First-principles data

* OsMgCe2 (P4/mmm, No. 123): DFT-r2SCAN maximum atomic magnetic moment μ_max 0.40 Bohr magnetons, magnetization 0.12 T, modulus of the electron spin polarization P(EF) 9 %, E(lowest non-FM order) − E(FM) 4 meV per magnetic atom